First-principles data

- Ba2ZrTiO6 in P4/mmm, +2% biaxial strain in the (001) plane: SevenNet-0 (machine-learned potential) atomic volume 14.6 Å³/atom
- Ge2SiN4 in Cc, monoclinic, (001) biaxial strain, ε = -2.4%: HSE06@PBE theoretical band gap 4.41 eV